r2SCAN run on monoclinic CALYO (CaYAlO4) (C2/m) finished: cell volume per atom = 11.2 Å3/atom
r2SCAN run on Li4TiO4 (Cmcm) finished: K0 = 87 GPa
r2SCAN run on Pb2SnF6 (P3) finished: theoretical min. direct gap = 3.13 eV
HSE06 run on tetragonal BaNa2As2 (I4/mmm) finished: heat of formation = -0.76 eV/atom
r2SCAN+rVV10 run on monoclinic Np4Se7S3 (Pm) finished: net magnetic moment μ = 1.00 μB/atom
r2SCAN run on Ba2Ni3Pd12Ag2 (R-3m) finished: shear elastic modulus = 41 GPa, elastic modulus (E) = 110 GPa
r2SCAN+U run on monoclinic Fe4Ca5NaO10 (C2) finished: ρ_calc = 4.21 g cm⁻³, decomposition energy (negative if stable) = 51 meV/atom
r2SCAN run on tetragonal Cr8Fe3S16 (P-4m2) finished: ρ_calc = 3.71 g cm⁻³, decomposition energy (negative if stable) = 0 meV/atom, E_coh per atom = 4.23 eV/atom